DFT results

- rutile TiO2 with 1 Al_Ti and 1 H_i per 8-f.u. cell, lowest-energy configuration found, (101) film coherently strained to IrO2, space group P1: DFT (PBEsol) (remark: not checked against measurements; for one orientation of the dopants) lowest Γ-point optical phonon frequency (25-atom cell, no LO-TO splitting) 40 cm^-1, maximum zone-center optical frequency ω_max for the 25-atom cell excluding LO-TO splitting 3076 cm^-1
- amorphous InGaZnO4 (cooled at 3 K/ps), Ga atom (bonded to 4 O; 3.80 Å from the defect) at an O vacancy holding one H (charge +1; as H on metal; the missing O was bonded to 3 In; nearest metals In at 2.1 Å, In at 2.1 Å, In at 2.2 Å, Zn at 2.9 Å and Ga at 3.4 Å): r2SCAN meta-GGA (remark: such values missed their lab check; a learned potential made the glass) ⁷¹Ga C_Q -19.8 MHz, EFG asymmetry parameter η 0.48
- CH3I adsorbed on α-cristobalite SiO2(101) with 4.9 single silanols per nm², coverage 0.61 per nm², intact: ωB97M-V//r²SCAN+rVV10 (remark: the same calculation in r2SCAN+rVV10 missed its lab check) adsorption energy E_ads (negative = exothermic) -0.45 eV
- the aqueous cleavage of the Ta-O bond of TaO(OH)2-OTaO(OH)2 (a cluster model of Ta2O5) by HF, 3 further explicit waters, etchant at 1 mol/L, an alternative to the lowest path found, a path on which the metal first binds the new group: PBE0-D3(BJ)/SMD//B3LYP-D4 (remark: this method missed its lab check; the metal has fewer neighbors than in many solids, so may react far more easily than its film; the metal may hold too few waters; ωB97M-V's barriers on metals are below measured ones; forms with a further bridge, which can be much lower, were left out) ΔG‡ at 25 °C (maximum rise in G from the reactants or any prior minimum) 85.4 kJ mol⁻¹